Computed values

Formula  System  Theory  Remark  Ru–S distance between the reacting atoms in the transition state [Å]  Ru–C distance between the reacting atoms in the transition state [Å]
bare TiN(100)  reaction [C4H9S]* + Ru(chd)(CO)3 → [C4H9S]Ru(chd)(CO)2* + CO (Ru(chd)(CO)3 = tricarbonyl(1,3-cyclohexadiene)ruthenium) at a full inhibitor layer of butanethiol (bound by BuSH → C4H9S* + ½ H2; 5.6 per nm²), less one molecule per cell,, 1.78 nm² cell  r2SCAN+rVV10  an unconfirmed saddle; the reference layer relaxed to a lower form  3.49  2.59
amorphous Ta$_2$O$_5$ surface with an OH density of 4.7 nm⁻²  reaction [C4H9S]* + Ru(tmm)(CO)3 → [C4H9S]Ru(tmm)(CO)2* + CO (Ru(tmm)(CO)3 = tricarbonyl(trimethylenemethane)ruthenium) at a full inhibitor layer of butanethiol (bound by BuSH + OH* → C4H9S* + H2O; 3.1 per nm²), less one molecule per cell,, 1.27 nm² cell  r2SCAN+rVV10  an unconfirmed saddle; one patch of a glass that a learned potential made; the slab has a lower form  3.14  2.74